- gas-phase reaction Pb(OEt)4 → PbH(OEt)3 + MeCHO: r2SCAN-D4//PBE0-D3(BJ) (remark: not checked against measurements) ΔH$_{rxn}$ at 298 K 60.2 kJ/mol
- low-density a-InGaZnO$_4$ model with ρ = 5.53 g·cm⁻³, In atom (bonded to 5 O; 3.25 Å from the defect) at an O vacancy (charge 0; the missing O was bonded to 2 In and 1 Ga; nearest metals In at 1.5 Å, In at 2.0 Å, Ga at 2.9 Å, Ga at 3.2 Å and In at 3.2 Å): HSE06 on r2SCAN geometries (remark: such values missed their lab check, which had only other elements; a learned potential made the glass) indium-115 quadrupolar coupling C_Q -52 MHz
- amorphous In-Ga-Zn oxide (In:Ga:Zn = 2:1:2), O atom (neighbours Ga at 1.91 Å (which has 5 O), Zn at 1.99 Å (4 O), In at 2.17 Å (5 O), In at 2.30 Å (6 O)), defect-free, quenched sample 3, 1 eV broadening, energy scale calibrated to ZnO's measured peak: r2SCAN with a full core hole (remark: not checked against measurements; a learned potential made the glass) O K-edge XANES peak height (absolute cross section, peak 1 of 2) 1.19 Mb, O K-edge absorption cross section at the 2nd of 2 peaks 0.98 Mb
- gaseous Fe(iPr-amd), name: (N,N'-diisopropylacetamidinato)iron: B2GP-PLYP-D3(BJ)//ωB97X-D3(BJ) (remark: not checked against measurements; a ground state's spin is unsure; an electronic state is unsure) vertical electron affinity EA_v 0.00 eV
- amorphous multicomponent oxide with In, Ga and Zn cations in a mole ratio of 3:1:2, O atom (bonded to 3 In and 1 Zn; 3.80 Å from the defect) at interstitial H (charge -1; as H on metal; nearest metals Zn at 1.8 Å, In at 1.9 Å, In at 2.8 Å, Zn at 3.1 Å and Ga at 3.3 Å): r²SCAN (remark: such values missed their lab check; a learned potential made the glass; usually not the lowest form at this charge; the sign means little, as η is near 1) ¹⁷O quadrupole coupling constant (C_Q) 1.18 MHz, quadrupole asymmetry parameter η 0.94
- amorphous Al$_2$O$_3$ surface with an OH density of 7.2 nm⁻², reaction C6H5O* + H* → phenol at a full inhibitor layer of phenol (bound by phenol + OH* → C6H5O* + H2O; 3.6 per nm²), simulation cell cross-section 1.11 nm²: optB88-vdW//r2SCAN+rVV10 (remark: r2SCAN+rVV10 missed its lab check on layers' densities and losses; one patch of a glass that a learned potential made; the slab has a lower form) activation energy barrier 0.49 eV, reaction energy ΔE, products in the adsorbed state 0.20 eV, reaction energy with products at infinite separation 1.20 eV, energy of desorption of the volatile product 1.00 eV
- tetragonal Hf$_2$PdH$_2$ (#139), r²SCAN geometry: r2SCAN + spin-orbit coupling average carrier speed at the Fermi level 4.25 ×10⁵ m/s
- the gas-phase abstraction Al(CH3)2Cl + OH → Al(CH2)(CH3)Cl + H2O: PW6B95-D3(BJ)//ωB97X-D3(BJ) Δ$_r$H(298 K) -74.1 kJ/mol
- gas-phase ion-pair formation e⁻ + GeMe3(NMe2) → GeMe2(NMe2)⁺ + CH3⁻ + e⁻: PBE0-D3(BJ)//ωB97X-D3(BJ) (remark: not checked against measurements) thermochemical threshold E$_{th}$(0 K) 8.95 eV
- gas-phase reaction Co(MeCp)(CO)2 → Co(CO)2 + MeCp: PBE0-D3(BJ) (remark: not checked against measurements) DH_298 (bond dissociation enthalpy) 322.6 kJ/mol, ΔS of reaction at T = 298 K and p = 1 bar 194 J/(mol K)
- gas-phase reaction GeMe3(NEt2) → GeMe3(NHEt) + C2H4: transition-state theory on ωB97M-V//PBE0-D3(BJ) (remark: not checked against measurements) log10 of the high-pressure-limit unimolecular rate constant k∞ in s⁻¹ at 200 °C -15.6, log10 of the high-pressure-limit unimolecular rate constant k∞ in s⁻¹ at 300 °C -10.6, log10 of the high-pressure-limit unimolecular rate constant k∞ in s⁻¹ at 400 °C -7.0
- amorphous indium zinc oxide with an atomic In:Zn ratio of 1:3, O atom (bonded to 1 In and 3 Zn; 3.50 Å from the defect) at an O vacancy (charge 0; the missing O was bonded to 1 In and 3 Zn; nearest metals Zn at 1.7 Å, In at 1.9 Å, Zn at 2.1 Å, Zn at 2.4 Å and Zn at 3.2 Å): HSE06 on r2SCAN geometries (remark: such values missed their lab check; a learned potential made the glass; it may ionize in a larger cell) ¹⁷O quadrupole coupling constant (C_Q) 3.60 MHz
- bare Ru(0001), reaction C4H10O3P* + H2O → BuPO3H2 + OH* at a full inhibitor layer of butylphosphonic acid (bound by BuPO3H2 → PC4H10O3* + ½ H2; 5.7 per nm²), 1.57 nm² cell: rev-vdW-DF2//r2SCAN+rVV10 (remark: r2SCAN+rVV10 missed its lab check on layers' densities and losses; a higher saddle may lie on the way; a lower path may exist; includes a rearrangement of the surface) reaction barrier from the adsorbed state 1.80 eV
- amorphous multicomponent oxide with In, Ga and Zn cations in a mole ratio of 3:1:1, O atom (of a hydroxyl; neighbours Zn at 2.11 Å (which has 4 O), In at 2.26 Å (6 O), In at 2.28 Å (5 O); H at 0.977 Å; 0.98 Å from the defect) at interstitial H (charge +1; as a hydroxyl; nearest metals In at 2.6 Å, In at 2.7 Å, Zn at 2.9 Å, In at 2.9 Å and In at 3.1 Å), spectral broadening 1 eV, measured ZnO peak used as the energy calibration standard: r2SCAN with a full core hole (remark: such values missed their lab check; a learned potential made the glass) rising-edge energy at 0.25 Mb in the O K-edge absorption spectrum 533.25 eV, centroid energy of the O K-edge absorption spectrum between 528 and 548 eV 539.27 eV, O K-edge XAS peak position (1st of 4 peaks) 535.2 eV, photon energy of O K-edge absorption peak 2 of 4 538.2 eV, photon energy at the 3rd of 4 O K-edge absorption maxima 542.1 eV, O K-edge NEXAFS peak position (4th of 4) 546.9 eV
- the reaction Ir(acac)(CO)2* → Ir(CO)2* + acac* on Al/Ir-terminated IrAl(110), acac: acetylacetonate: harmonic transition-state theory on rev-vdW-DF2 (remark: this method missed its lab check on barriers; DFT didn't follow the whole path) lg(k$_{fwd}$/s⁻¹) at 200 °C 1.7, lg(k$_{fwd}$/s⁻¹) at 300 °C 3.4, lg(k$_{fwd}$/s⁻¹) at 400 °C 4.6, log10(k$_{rev}$/s⁻¹) at 300 °C, per site at unit coverages -1.2, log10 of the reactive sticking coefficient at 300 °C 0.0
- reaction Mo(CH3C(CH2)(CH3)N)* → Mo* + CH3C(CH2)(CH3)N* on Mo/Si-terminated tetragonal MoSi2(110): harmonic transition-state theory on r2SCAN+rVV10//rev-vdW-DF2 (remark: the same calculation in rev-vdW-DF2 missed its lab check on barriers; the saddle has no imaginary mode on a rigid slab) lg(k$_{fwd}$/s⁻¹) at 200 °C 1.4, lg(k$_{fwd}$/s⁻¹) at 300 °C 3.4, lg(k$_{fwd}$/s⁻¹) at 400 °C 4.8, log10(k$_{rev}$/s⁻¹) at 300 °C, per site at unit coverages 4.4
- amorphous SiCN:H dielectric whose H atomic fraction is 39% (represented by Si$_{36}$N$_{22}$C$_{28}$H$_{54}$), one NO molecule, at the bottleneck of one simulation cell, in a ring of 12 Si, 5 C and 7 N atoms, centered 1.37 Å from the nearest atom of the unperturbed glass, shortest contact O–H 2.02 Å: r2SCAN on r2SCAN+rVV10 geometries (remark: not checked against measurements; the glass is a bond-switching model; the search can miss sites where the gas takes an electron or reacts; the top is approximate, as no saddle converged) gas permeation barrier, taken as the maximum insertion energy along the easiest path through the glass with respect to the free gas 1.25 eV, bottleneck energy of the easiest diffusion path through the glass, relative to the most stable site 1.45 eV
- F-loss channel forming InH⁻ in DEA to gaseous InHF: ωB97M-V//ωB97X-D3(BJ) (remark: not checked against measurements) thermochemical threshold E$_{th}$(0 K) 3.32 eV
- gaseous PtH, name: platinum monohydride: ωB97X-D3(BJ) internuclear separation R(Pt–H) 1.528 Å
- Hf in place of one Rh atom 4.0 Å below the Rh(110) surface: r2SCAN+rVV10 on rescaled rev-vdW-DF2 geometries (remark: the same calculation in rev-vdW-DF2 missed its lab check on pure metals) substitutional energy of Hf at the Rh site (μ_Hf and μ_Rh from the pure solids) -2.82 eV, E$_{seg}$ (vs. equivalent site 5.2 Å deep, negative when this site is preferred) -0.15 eV
- (0001) surface of β-Si$_3$N$_4$ covered by 6.0 NH$_2$ and 6.0 NH per nm², reaction N-H* + Ta(NtBu)(NEt2)3 → N-Ta(NtBu)(NEt2)2* + HNEt2 (first ligand exchange), periodic surface cell, 1.50 nm²: rev-vdW-DF2//r2SCAN+rVV10 (remark: not checked against measurements) binding energy before reaction (negative if bound) -0.82 eV, ΔE$_{rxn}$ from the separated reactants to the separated products -0.47 eV, energy of reaction from isolated reactants to isolated products, at the best site identified -0.58 eV, reaction energy ΔE, separated reactants → adsorbed products (before desorption) 0.12 eV
- unimolecular gas-phase decomposition of the rearranged CrO$_2$H$_2$ monocation to CrO$_2$H + H⁺: ωB97M-V//ωB97X-D3(BJ) (remark: not checked against measurements; unsure, as CCSD(T) disagrees; the double hybrid and the other functionals disagree) D(0 K) 7.80 eV
- hexagonal tantalum disilicide (#180), W dopant on a Si site, chemical potentials bounded by the elemental phases or spontaneous vacancy formation, competing compounds not considered: r²SCAN (remark: not checked against measurements) W impurity formation energy in the Ta-rich limit, referenced to bulk W 1.95 eV, W impurity formation energy in the Si-rich limit, referenced to bulk W 2.64 eV
- amorphous In-Ga-Zn oxide (In:Ga:Zn = 1:4:1), O atom (bonded to 2 Ga and 2 Zn; to 2 Ga and 1 Zn without the defect; 3.12 Å from the defect) at an O vacancy holding two H (charge +2; as one H on metal and a hydroxyl; the missing O was bonded to 1 In and 2 Ga; nearest metals Ga at 1.6 Å, Ga at 2.0 Å, In at 2.6 Å, Ga at 3.2 Å and Ga at 3.3 Å): HSE06 on r2SCAN geometries (remark: such values missed their lab check; a learned potential made the glass) ¹⁷O quadrupole coupling constant (C_Q) -3.94 MHz